According to DFT-PBEsol, perovskite-structured RbTaO3 (stress-free, space group Amm2, pseudocubic axes a ≤ b ≤ c) (remark: not checked against measurements; functionals disagree on whether it's polar; its symmetry isn't settled; one mode may be slightly unstable) has a mean Ta polar displacement ⟨ua⟩ of 0.000 angstrom, an avg. Ta polar shift ∥ b of 0.063 angstrom and a site-averaged Ta polar displacement δc of 0.065 angstrom.